In5P2AsSb2 [R3m], (11-20) surface, 8.7 Å film
functional: HSEsol
ionization energy: 5.2 eV

NiClI [R3m], 2D slab, 1-layer-thick film
functional: r2SCAN+rVV10
remark: doubtful
ionization energy: 5.4 eV

half-Heusler LiCdAs (110) surface [F-43m], film 6.7 angstroms in thickness
functional: HSE06
ionization energy: 4.7 eV

hafnium dioxide, (100)-oriented film, slab thickness of about 12 Å
functional: r²SCAN
ionization energy: 8.0 eV

calcium difluoride, (111)-oriented film, ~9 Å thick, outermost F replaced by Br
functional: LDA
ionization energy: 8.0 eV

zinc-blende AlAs [F-43m], (110) surface, 12.2 Å film
functional: BLYP
ionization energy: 5.1 eV
measured: AlAs (F-43m): ionisation energy 6 eV

WSSe [P-3m1], 2D slab, number of layers: 3
functional: PBE
remark: doubtful
ionization energy: 4.4 eV

GaSb, (110) film, about 13 Å thick
functional: rSCAN
ionization energy: 4.8 eV

HfSSe [P3m1], 2D slab, number of layers: 3
functional: PBE+D3(BJ)
ionization energy: 5.7 eV

WMoS2Se2 [Pm], 2D slab, number of layers: 3
functional: optB88-vdW
ionization energy: 5.3 eV

wurtzite cadmium(II) telluride (11-20) surface, film 9.2 angstroms in thickness
functional: LDA
ionization energy: 5.5 eV
measured: CdTe (phase not stated): ionisation energy 5.78 eV (photothreshold)

BiSbTe3, 2D slab
functional: PBE
ionization energy: 5.1 eV